At the DFT (r2SCAN) level, an H atom (of a hydroxyl; nearest O at 0.969 and 2.59 Å; its O has Zn at 2.09 Å (which has 5 O), In at 2.20 Å (6 O), In at 2.29 Å (5 O)) at interstitial H (charge -1; as a hydroxyl; nearest metals Zn at 2.5 Å, In at 2.6 Å, In at 2.8 Å, In at 2.9 Å and In at 3.3 Å) in amorphous phase of In-Ga-Zn-O with 10:1:1 cation stoichiometry (remark: such values missed their lab check, which had only other elements; a learned potential made the glass; it may ionize in a larger cell; metals trap two of the electrons, and in HSE06 such forms are almost never as stable as charge +1) shows a ²H NMR quadrupolar coupling parameter C_Q of 0.291 MHz and a quadrupolar asymmetry parameter η_Q of 0.03.
At the DFT (r2SCAN) level, an H atom (of a hydroxyl; nearest O at 1.004 and 1.67 Å; its O has In at 2.22 Å (which has 6 O), In at 2.24 Å (4 O), In at 2.46 Å (6 O)) at interstitial H (charge -1; as a hydroxyl; nearest metals In at 2.5 Å, In at 2.6 Å, In at 2.7 Å, In at 2.8 Å and In at 2.9 Å) in In2O3 (amorphous) (remark: such values missed their lab check, which had only other elements; a learned potential made the glass; it may ionize in a larger cell; metals trap two of the electrons, and in HSE06 such forms are almost never as stable as charge +1; includes a lasting rearrangement of the glass) shows a ²H NMR quadrupolar coupling parameter C_Q of 0.185 MHz and a quadrupolar asymmetry parameter η_Q of 0.06.
At the HSE06 on r2SCAN geometries level, an H atom (of a hydroxyl; nearest O at 0.982 and 1.82 Å; its O has Ga at 1.95 Å (which has 5 O), In at 2.12 Å (6 O)) at interstitial H (charge +1; as a hydroxyl; nearest metals Ga at 2.3 Å, Ga at 2.6 Å, In at 2.8 Å, Zn at 2.9 Å and In at 3.0 Å) in amorphous InGaZnO4 (cooled at 3 K/ps) (remark: such values missed their lab check, which had only other elements; a learned potential made the glass; includes a lasting rearrangement of the glass) shows a ²H NMR quadrupolar coupling parameter C_Q of 0.243 MHz and a quadrupolar asymmetry parameter η_Q of 0.04.
According to LAK on r2SCAN geometries, an H atom (neighbours Ga at 1.66 Å (which has 4 O), Zn at 1.83 Å (3 O), In at 2.30 Å (5 O); nearest O at 2.43 and 2.46 Å) at an O vacancy holding one H (charge -1; as H on metal; the missing O was bonded to 2 In, 1 Ga and 1 Zn; nearest metals Zn at 1.8 Å, Ga at 2.0 Å, In at 2.2 Å, In at 2.6 Å and In at 3.3 Å) in amorphous In-Ga-Zn oxide (In:Ga:Zn = 3:2:1) (remark: such values missed their lab check, which had only other elements; a learned potential made the glass; it may ionize in a larger cell; metals trap two of the electrons, and in HSE06 such forms are almost never as stable as charge +1; includes a lasting rearrangement of the glass) has a ²H NMR quadrupolar coupling parameter C_Q of 0.068 MHz and a quadrupolar asymmetry parameter η_Q of 0.46.
According to DFT (r2SCAN), an H atom (neighbours Zn at 1.67 Å (which has 3 O), Zn at 1.70 Å (4 O); nearest O at 2.59 and 2.60 Å) at an O vacancy holding one H (charge -1; as H on metal; the missing O was bonded to 4 Zn; nearest metals Zn at 1.7 Å, Zn at 1.8 Å, Zn at 1.9 Å, Zn at 2.1 Å and Zn at 3.2 Å) in amorphous In-Zn oxide (In:Zn = 1:5) (remark: such values missed their lab check, which had only other elements; a learned potential made the glass; it may ionize in a larger cell; metals trap two of the electrons, and in HSE06 such forms are almost never as stable as charge +1) has a ²H NMR quadrupolar coupling parameter C_Q of 0.082 MHz and a quadrupolar asymmetry parameter η_Q of 0.05.
According to DFT (r2SCAN), an H atom (neighbours In at 1.82 Å (which has 5 O), Zn at 1.90 Å (4 O); nearest O at 2.47 and 2.59 Å) at interstitial H (charge -1; as H on metal; nearest metals In at 1.8 Å, Zn at 1.9 Å, Zn at 2.5 Å, Zn at 3.0 Å and Zn at 3.0 Å) in amorphous phase of In-Ga-Zn-O with 1:3:6 cation stoichiometry (remark: such values missed their lab check, which had only other elements; a learned potential made the glass; usually not the lowest form at this charge) has a ²H NMR quadrupolar coupling parameter C_Q of 0.052 MHz and a quadrupolar asymmetry parameter η_Q of 0.13.
At the DFT (r2SCAN) level, an H atom (neighbours Zn at 1.64 Å (which has 3 O), In at 2.07 Å (5 O); nearest O at 2.49 and 2.58 Å) at an O vacancy holding one H (charge -1; as H on metal; the missing O was bonded to 2 In and 2 Zn; nearest metals Zn at 1.9 Å, In at 1.9 Å, Zn at 2.1 Å, In at 2.4 Å and Zn at 2.7 Å) in amorphous In-Zn oxide (In:Zn = 1:3) (remark: such values missed their lab check, which had only other elements; a learned potential made the glass; it may ionize in a larger cell; metals trap two of the electrons, and in HSE06 such forms are almost never as stable as charge +1) shows a ²H NMR quadrupolar coupling parameter C_Q of 0.067 MHz and a quadrupolar asymmetry parameter η_Q of 0.06.
At the DFT (r2SCAN) level, an H atom (of a hydroxyl; nearest O at 0.973 and 1.93 Å; its O has In at 2.26 Å (which has 6 O), In at 2.37 Å (6 O), In at 2.39 Å (5 O)) at interstitial H (charge -1; as a hydroxyl; nearest metals Zn at 2.6 Å, In at 2.7 Å, Ga at 2.8 Å, In at 2.9 Å and In at 2.9 Å) in amorphous phase of In-Ga-Zn-O with 5:1:6 cation stoichiometry (remark: such values missed their lab check, which had only other elements; a learned potential made the glass; it may ionize in a larger cell; metals trap two of the electrons, and in HSE06 such forms are almost never as stable as charge +1) shows a ²H NMR quadrupolar coupling parameter C_Q of 0.272 MHz and a quadrupolar asymmetry parameter η_Q of 0.01.
According to DFT (r2SCAN), an H atom (of a hydroxyl; nearest O at 0.973 and 2.03 Å; its O has Ga at 1.87 Å (which has 4 O), Zn at 2.28 Å (3 O), In at 2.41 Å (6 O)) at interstitial H (charge -1; as a hydroxyl; nearest metals Zn at 2.2 Å, Ga at 2.2 Å, In at 2.7 Å, Zn at 2.8 Å and Ga at 3.1 Å) in amorphous phase of In-Ga-Zn-O with 1:2:1 cation stoichiometry (remark: such values missed their lab check, which had only other elements; a learned potential made the glass; metals trap two of the electrons, and in HSE06 such forms are almost never as stable as charge +1) has a ²H NMR quadrupolar coupling parameter C_Q of 0.275 MHz and a quadrupolar asymmetry parameter η_Q of 0.04.
According to HSE06 on r2SCAN geometries, an H atom (neighbours Zn at 1.63 Å (which has 4 O), Zn at 1.71 Å (3 O); nearest O at 2.51 and 2.55 Å) at interstitial H (charge -1; as H on metal; nearest metals Zn at 1.6 Å, Zn at 1.7 Å, In at 2.8 Å, Zn at 2.8 Å and Zn at 3.3 Å) in amorphous In-Zn oxide (In:Zn = 1:2) (remark: such values missed their lab check, which had only other elements; a learned potential made the glass; usually not the lowest form at this charge) has a ²H NMR quadrupolar coupling parameter C_Q of 0.046 MHz and a quadrupolar asymmetry parameter η_Q of 0.84.
At the HSE06 on r2SCAN geometries level, an H atom (neighbours Ga at 1.58 Å (which has 3 O), In at 2.28 Å (5 O); nearest O at 2.49 and 2.68 Å) at interstitial H (charge -1; as H on metal; nearest metals Ga at 1.6 Å, In at 2.3 Å, In at 2.9 Å, In at 3.5 Å and In at 3.6 Å) in amorphous In-Ga mixed oxide with a molar In-to-Ga ratio of 2:1 (remark: such values missed their lab check, which had only other elements; a learned potential made the glass; usually not the lowest form at this charge; includes a lasting rearrangement of the glass) shows a ²H NMR quadrupolar coupling parameter C_Q of 0.069 MHz and a quadrupolar asymmetry parameter η_Q of 0.18.
According to LAK on r2SCAN geometries, an H atom (of a hydroxyl; nearest O at 0.977 and 1.81 Å; its O has Ga at 1.91 Å (which has 5 O), Zn at 1.91 Å (4 O)) at interstitial H (charge -1; as a hydroxyl; nearest metals Ga at 2.3 Å, Zn at 2.4 Å, Ga at 2.6 Å, Ga at 3.1 Å and Zn at 3.2 Å) in amorphous Ga-Zn oxide (Ga:Zn = 5:1) (remark: such values missed their lab check, which had only other elements; a learned potential made the glass; metals trap two of the electrons) has a ²H NMR quadrupolar coupling parameter C_Q of 0.252 MHz and a quadrupolar asymmetry parameter η_Q of 0.13.
According to LAK on r2SCAN geometries, an H atom (of a hydroxyl; nearest O at 0.981 and 2.07 Å; its O has Ga at 1.91 Å (which has 4 O), Zn at 2.00 Å (4 O), In at 2.47 Å (7 O)) at interstitial H (charge -1; as a hydroxyl; nearest metals Ga at 2.2 Å, Zn at 2.3 Å, In at 2.4 Å, In at 3.0 Å and In at 3.0 Å) in amorphous phase of In-Ga-Zn-O with 2:1:1 cation stoichiometry (remark: such values missed their lab check, which had only other elements; a learned potential made the glass; it may ionize in a larger cell; metals trap two of the electrons, and in HSE06 such forms are almost never as stable as charge +1) has a ²H NMR quadrupolar coupling parameter C_Q of 0.250 MHz and a quadrupolar asymmetry parameter η_Q of 0.05.
According to HSE06 on r2SCAN geometries, an H atom (of a hydroxyl; nearest O at 0.985 and 1.84 Å; its O has Zn at 1.99 Å (which has 4 O), Zn at 2.01 Å (4 O), Zn at 2.03 Å (5 O)) at interstitial H (charge +1; as a hydroxyl; nearest metals Zn at 2.4 Å, Zn at 2.4 Å, Zn at 2.4 Å, Ga at 2.6 Å and Zn at 2.8 Å) in amorphous Ga-Zn oxide (Ga:Zn = 1:2) (remark: such values missed their lab check, which had only other elements; a learned potential made the glass; includes a lasting rearrangement of the glass) has a ²H NMR quadrupolar coupling parameter C_Q of 0.232 MHz and a quadrupolar asymmetry parameter η_Q of 0.03.
According to LAK on r2SCAN geometries, an H atom (neighbours Ga at 1.87 Å (which has 4 O), In at 1.95 Å (5 O); nearest O at 2.40 and 2.56 Å) at interstitial H (charge -1; as H on metal; nearest metals Ga at 1.9 Å, In at 1.9 Å, Ga at 3.0 Å, Ga at 3.2 Å and Ga at 3.3 Å) in amorphous In-Ga-Zn oxide (In:Ga:Zn = 2:3:1) (remark: such values missed their lab check, which had only other elements; a learned potential made the glass; usually not the lowest form at this charge; the sign means little, as η is near 1) has a ²H NMR quadrupolar coupling parameter C_Q of 0.029 MHz and a quadrupolar asymmetry parameter η_Q of 0.97.
According to LAK on r2SCAN geometries, an H atom (neighbours Ga at 1.56 Å (which has 2 O); nearest O at 2.44 and 2.53 Å) at an O vacancy holding two H (charge 0; as two H on metals; the missing O was bonded to 1 In, 1 Ga and 2 Zn; nearest metals Ga at 1.6 Å, Zn at 1.9 Å, In at 2.5 Å, Zn at 2.7 Å and Zn at 3.4 Å) in amorphous phase of In-Ga-Zn-O with 4:2:3 cation stoichiometry (remark: such values missed their lab check, which had only other elements; a learned potential made the glass) has a ²H NMR quadrupolar coupling parameter C_Q of 0.081 MHz and a quadrupolar asymmetry parameter η_Q of 0.09.
At the HSE06 on r2SCAN geometries level, an H atom (neighbours Ga at 1.65 Å (which has 3 O), Zn at 1.87 Å (3 O); nearest O at 2.81 and 2.92 Å) at an O vacancy holding one H (charge +1; as H on metal; the missing O was bonded to 1 Ga and 2 Zn; nearest metals Ga at 1.9 Å, Zn at 1.9 Å, Zn at 2.5 Å, Ga at 3.3 Å and Zn at 3.4 Å) in amorphous phase of In-Ga-Zn-O with 1:1:2 cation stoichiometry (remark: such values missed their lab check, which had only other elements; a learned potential made the glass) shows a ²H NMR quadrupolar coupling parameter C_Q of 0.066 MHz and a quadrupolar asymmetry parameter η_Q of 0.23.
According to HSE06 on r2SCAN geometries, an H atom (of a hydroxyl; nearest O at 1.008 and 1.65 Å; its O has Ga at 2.00 Å (which has 4 O), Zn at 2.01 Å (4 O), Ga at 2.19 Å (3 O)) at interstitial H (charge -1; as a hydroxyl; nearest metals Ga at 2.5 Å, Zn at 2.5 Å, Ga at 2.5 Å, Ga at 2.7 Å and Ga at 2.8 Å) in amorphous Ga-Zn mixed oxide with a molar Ga-to-Zn ratio of 2:1 (remark: such values missed their lab check, which had only other elements; a learned potential made the glass; metals trap two of the electrons) has a ²H NMR quadrupolar coupling parameter C_Q of 0.176 MHz and a quadrupolar asymmetry parameter η_Q of 0.09.
At the LAK on r2SCAN geometries level, an H atom (neighbours Ga at 1.75 Å (which has 4 O), Zn at 1.81 Å (4 O); nearest O at 2.45 and 2.62 Å) at interstitial H (charge -1; as H on metal; nearest metals Ga at 1.8 Å, Zn at 1.8 Å, Zn at 2.8 Å, In at 2.9 Å and Ga at 3.1 Å) in amorphous phase of In-Ga-Zn-O with 1:3:2 cation stoichiometry (remark: such values missed their lab check, which had only other elements; a learned potential made the glass; usually not the lowest form at this charge) shows a ²H NMR quadrupolar coupling parameter C_Q of 0.035 MHz and a quadrupolar asymmetry parameter η_Q of 0.78.
According to LAK on r2SCAN geometries, an H atom (neighbours Zn at 1.66 Å (which has 3 O), Zn at 1.78 Å (4 O), Zn at 1.86 Å (4 O); nearest O at 2.61 and 2.64 Å) at interstitial H (charge -1; as H on metal; nearest metals Zn at 1.7 Å, Zn at 1.8 Å, Zn at 1.9 Å, Ga at 3.5 Å and In at 3.5 Å) in amorphous phase of In-Ga-Zn-O with 2:1:3 cation stoichiometry (remark: such values missed their lab check, which had only other elements; a learned potential made the glass; usually not the lowest form at this charge; includes a lasting rearrangement of the glass) has a ²H NMR quadrupolar coupling parameter C_Q of -0.049 MHz and a quadrupolar asymmetry parameter η_Q of 0.84.
At the HSE06 on r2SCAN geometries level, an H atom (neighbours Zn at 1.72 Å (which has 3 O), Zn at 1.83 Å (3 O), Ga at 2.08 Å (4 O); nearest O at 2.46 and 2.65 Å) at an O vacancy holding one H (charge +1; as H on metal; the missing O was bonded to 1 Ga and 3 Zn; nearest metals Zn at 1.9 Å, Zn at 1.9 Å, Ga at 2.0 Å, Zn at 2.4 Å and Zn at 3.7 Å) in amorphous Ga-Zn mixed oxide with a molar Ga-to-Zn ratio of 1:1 (remark: such values missed their lab check, which had only other elements; a learned potential made the glass) shows a ²H NMR quadrupolar coupling parameter C_Q of 0.054 MHz and a quadrupolar asymmetry parameter η_Q of 0.43.
According to DFT (r2SCAN), an H atom (neighbours Ga at 1.61 Å (which has 3 O), Ga at 1.74 Å (4 O); nearest O at 2.20 and 2.37 Å; H at 2.18 Å) at an O vacancy holding two H (charge 0; as two H on metals; the missing O was bonded to 3 Ga; nearest metals Ga at 1.6 Å, Ga at 2.0 Å, Ga at 2.1 Å, Ga at 3.0 Å and Ga at 3.6 Å) in Ga2O3 (amorphous) (remark: such values missed their lab check, which had only other elements; a learned potential made the glass) has a ²H NMR quadrupolar coupling parameter C_Q of 0.099 MHz and a quadrupolar asymmetry parameter η_Q of 0.12.
According to LAK on r2SCAN geometries, an H atom (neighbours In at 1.77 Å (which has 5 O); nearest O at 2.38 and 2.50 Å) at interstitial H (charge -1; as H on metal; nearest metals In at 1.8 Å, Ga at 2.3 Å, Ga at 2.5 Å, In at 3.0 Å and In at 3.1 Å) in amorphous In-Ga oxide (In:Ga = 1:2) (remark: such values missed their lab check, which had only other elements; a learned potential made the glass; usually not the lowest form at this charge) has a ²H NMR quadrupolar coupling parameter C_Q of 0.059 MHz and a quadrupolar asymmetry parameter η_Q of 0.03.
According to HSE06 on r2SCAN geometries, an H atom (neighbours Ga at 1.60 Å (which has 3 O), Zn at 1.93 Å (3 O); nearest O at 2.77 and 2.82 Å) at an O vacancy holding one H (charge +1; as H on metal; the missing O was bonded to 1 Ga and 3 Zn; nearest metals Ga at 1.8 Å, Zn at 2.0 Å, Zn at 2.5 Å, Zn at 2.7 Å and Ga at 3.2 Å) in amorphous Ga-Zn mixed oxide with a molar Ga-to-Zn ratio of 1:5 (remark: such values missed their lab check, which had only other elements; a learned potential made the glass) has a ²H NMR quadrupolar coupling parameter C_Q of 0.069 MHz and a quadrupolar asymmetry parameter η_Q of 0.22.
At the HSE06 on r2SCAN geometries level, an H atom (neighbours Zn at 1.74 Å (which has 4 O), In at 1.75 Å (4 O); nearest O at 2.24 and 2.38 Å) at interstitial H (charge -1; as H on metal; nearest metals Zn at 1.7 Å, In at 1.8 Å, In at 2.8 Å, In at 2.8 Å and Ga at 3.4 Å) in amorphous phase of In-Ga-Zn-O with 3:1:2 cation stoichiometry (remark: such values missed their lab check, which had only other elements; a learned potential made the glass; usually not the lowest form at this charge) shows a ²H NMR quadrupolar coupling parameter C_Q of 0.071 MHz and a quadrupolar asymmetry parameter η_Q of 0.32.
At the LAK on r2SCAN geometries level, an H atom (of a hydroxyl; nearest O at 0.972 and 2.27 Å; its O has In at 2.22 Å (which has 6 O), In at 2.29 Å (5 O), In at 2.40 Å (6 O)) at interstitial H (charge -1; as a hydroxyl; nearest metals Zn at 2.6 Å, In at 2.6 Å, In at 2.7 Å, In at 2.8 Å and In at 2.8 Å) in amorphous In-Zn oxide (In:Zn = 5:1) (remark: such values missed their lab check, which had only other elements; a learned potential made the glass; it may ionize in a larger cell; metals trap two of the electrons, and in HSE06 such forms are almost never as stable as charge +1; includes a lasting rearrangement of the glass) shows a ²H NMR quadrupolar coupling parameter C_Q of 0.278 MHz and a quadrupolar asymmetry parameter η_Q of 0.02.
At the HSE06 on r2SCAN geometries level, an H atom (neighbours Ga at 1.58 Å (which has 4 O), Ga at 1.93 Å (4 O); nearest O at 2.26 and 2.34 Å) at interstitial H (charge -1; as H on metal; nearest metals Ga at 1.6 Å, Ga at 1.9 Å, Ga at 2.6 Å, Ga at 2.9 Å and Ga at 3.0 Å) in amorphous In-Ga oxide (In:Ga = 1:5) (remark: such values missed their lab check, which had only other elements; a learned potential made the glass; usually not the lowest form at this charge) shows a ²H NMR quadrupolar coupling parameter C_Q of 0.069 MHz and a quadrupolar asymmetry parameter η_Q of 0.50.
At the LAK on r2SCAN geometries level, an H atom (neighbours In at 1.89 Å (which has 4 O), In at 2.08 Å (5 O); nearest O at 2.67 and 2.85 Å) at an O vacancy holding one H (charge +1; as H on metal; the missing O was bonded to 3 In and 1 Zn; nearest metals In at 2.0 Å, Zn at 2.2 Å, In at 2.2 Å, In at 2.7 Å and Zn at 3.3 Å) in amorphous In-Zn oxide (In:Zn = 2:1) (remark: such values missed their lab check, which had only other elements; a learned potential made the glass) shows a ²H NMR quadrupolar coupling parameter C_Q of 0.043 MHz and a quadrupolar asymmetry parameter η_Q of 0.46.
According to LAK on r2SCAN geometries, an H atom (neighbours In at 1.82 Å (which has 4 O), In at 2.10 Å (4 O); nearest O at 2.61 and 2.71 Å) at an O vacancy holding one H (charge +1; as H on metal; the missing O was bonded to 3 In and 1 Ga; nearest metals In at 2.0 Å, In at 2.1 Å, Ga at 2.4 Å, In at 2.6 Å and In at 3.8 Å) in amorphous In-Ga oxide (In:Ga = 1:1) (remark: such values missed their lab check, which had only other elements; a learned potential made the glass) has a ²H NMR quadrupolar coupling parameter C_Q of 0.053 MHz and a quadrupolar asymmetry parameter η_Q of 0.35.
According to LAK on r2SCAN geometries, an H atom (neighbours In at 1.86 Å (which has 5 O), In at 2.36 Å (5 O); nearest O at 2.73 and 2.75 Å) at an O vacancy holding one H (charge +1; as H on metal; the missing O was bonded to 3 In and 1 Ga; nearest metals In at 2.0 Å, In at 2.4 Å, Ga at 2.5 Å, In at 2.6 Å and In at 2.8 Å) in amorphous In-Ga mixed oxide with a molar In-to-Ga ratio of 3:1 (remark: such values missed their lab check, which had only other elements; a learned potential made the glass; includes a lasting rearrangement of the glass) has a ²H NMR quadrupolar coupling parameter C_Q of 0.036 MHz and a quadrupolar asymmetry parameter η_Q of 0.18.
According to LAK on r2SCAN geometries, an H atom (neighbours Zn at 1.68 Å (which has 4 O), In at 1.79 Å (4 O); nearest O at 2.44 and 2.48 Å) at an O vacancy holding one H (charge +1; as H on metal; the missing O was bonded to 2 In and 2 Zn; nearest metals Zn at 1.5 Å, In at 2.2 Å, In at 2.3 Å, Zn at 2.3 Å and Zn at 3.4 Å) in amorphous phase of In-Ga-Zn-O with 3:1:1 cation stoichiometry (remark: such values missed their lab check, which had only other elements; a learned potential made the glass) has a ²H NMR quadrupolar coupling parameter C_Q of 0.053 MHz and a quadrupolar asymmetry parameter η_Q of 0.65.
At the HSE06 on r2SCAN geometries level, an H atom (neighbours Zn at 1.67 Å (which has 3 O), Zn at 1.67 Å (3 O); nearest O at 2.64 and 2.73 Å) at an O vacancy holding two H (charge 0; as two H on metals; the missing O was bonded to 2 In and 2 Zn; nearest metals In at 2.0 Å, Zn at 2.1 Å, Zn at 2.2 Å, In at 2.9 Å and Ga at 3.1 Å) in amorphous phase of In-Ga-Zn-O with 1:1:4 cation stoichiometry (remark: such values missed their lab check, which had only other elements; a learned potential made the glass) shows a ²H NMR quadrupolar coupling parameter C_Q of 0.074 MHz and a quadrupolar asymmetry parameter η_Q of 0.30.